RuCuCa2O6 [C2, #5]
functional: r2SCAN+U
total magnetic moment per atom: 0.10 μ_B/atom

RuLa7Br12 [R-3, #148]
functional: r2SCAN+rVV10
total magnetic moment per atom: 0.00 μ_B/atom

VNp3Rb3S8 [R-3m, #166]
functional: r2SCAN+rVV10
total magnetic moment per atom: 0.87 μ_B/atom

Mo13O33 [P1]
functional: r2SCAN+U
total magnetic moment per atom: 0.00 μ_B/atom